Computed values

Calculations on Ni₂GeSi (P2₁/m) with LAK yield a DOS within ~0.2 eV of E_F of 0.260 states/eV per atom.
With r²SCAN, we obtain for ZnPb₂SnTe₄ (P2/m) a DOS within ~0.2 eV of E_F of 0.117 states/eV per atom.